Calculated properties

Calculations on rhombohedral HgPb₂Sn₂Te₅ (R3m) with vdW-DF-C09 yield a calculated band gap of 0.0 eV.
Calculations on tetragonal Pd₂NiSn (P4/mmm) with PBEsol+SOC yield a calculated band gap of 0.0 eV.
Calculations on orthorhombic MnPt₂Al (Cmmm) (biaxial ε∥ = +2%, (010) plane) with GGA-PBEsol (remark: not the ground state) yield a calculated band gap of 0.0 eV.
With HSE12s, we obtain for orthorhombic ordered Hg₀.₅Cd₀.₅S₀.₂₅Te₀.₇₅ (Pmmm) a calculated band gap of 0.0 eV.
Calculations on monoclinic Cs₂U₂O₇ (C2/m) (biaxial ε∥ = +2.25%, (001) plane) with HSE06 yield a calculated band gap of 3.5 eV.
Calculations on Cs2NaCoC6N6 (Fm-3m) with HSE06 yield a calculated band gap of 6.8 eV.
Calculations on Pd5Pt (P-62m) with HSE06 yield a calculated band gap of 0.0 eV.
Calculations on monoclinic ZrTaSnSe₆ (Cm) (lattice parameters set to ZrTaSnS₆ values) with optB86b-vdW yield a calculated band gap of 0.0 eV.
Calculations on Au2CuIn (I-4m2) with HISS yield a calculated band gap of 0.0 eV.
Calculations on In4Hf2GeO12 (P1) (on the lattice of In4Hf2SnO12) with HSE06 yield a calculated band gap of 3.7 eV.
With LDA, we obtain for orthorhombic Ta₂Ir₅Co (Amm2) a calculated band gap of 0.0 eV.
Calculations on rhombohedral CdSc₂SnO₆ (R3) (lattice parameters set to MgSc₂SnO₆ values) with HSE06 yield a calculated band gap of 4.6 eV.
With r²SCAN, we obtain for monoclinic PtCu₂ (C2/m) (P = 16 GPa) a calculated band gap of 0.0 eV.
Measurements on unstrained Ti3N4 (phase not stated) find an optical gap of 0.93 eV. With r²SCAN, we obtain for orthorhombic Ti₃N₄ (Pnma) (lattice parameters set to Zr₃N₄ values) (remark: doubtful: a control may not isolate what it is meant to, or may not be quite as described) a calculated band gap of 1.1 eV.
Calculations on monoclinic Mg₃Cd₂HgTe₆ (Cm) (-1.5% axial strain in the [100] direction) with M06-SX yield a calculated band gap of 1.9 eV.
Calculations on tetragonal ordered Hf₀.₅Zr₀.₅NiSi₂ (P4mm) (P = 4 GPa) with r²SCAN yield a calculated band gap of 0.0 eV.
With HSE06, we obtain for Pb3SeTe2 (P-3m1) a calculated band gap of 1.0 eV.
With HSE06, we obtain for Rb3CoH6 (Fm-3m) a calculated band gap of 4.5 eV.
Calculations on monoclinic Ta₄ReS₁₀ (Cm) with HSE06 yield a calculated band gap of 0.0 eV.
Calculations on monoclinic Ba₅N₂SeS (Cm) with RS-DDH yield a calculated band gap of 1.6 eV.
Calculations on Ti3SnC (Pm-3m) (on the lattice of Ti3AlC) with r²SCAN yield a calculated band gap of 0.0 eV.
Experimentally, unstrained Si3N4 (c (cubic), Fd-3m) has a band gap of 4.8 eV. Calculations on beta-Si3N4 (P63/m) (-0.8% uniaxial strain along [0001]) with GFN1-xTB (tight binding) yield a calculated band gap of 4.8 eV.
With HSE06+D3(BJ), we obtain for triclinic C₁₄H₁₆Cl₂N₂O₆ (P1̄) a calculated band gap of 2.5 eV.
Calculations on monoclinic ordered Mg₀.₂₅Hg₀.₂₅Zn₀.₅Se₀.₅S₀.₅ (Cm) with r²SCAN yield a calculated band gap of 1.4 eV.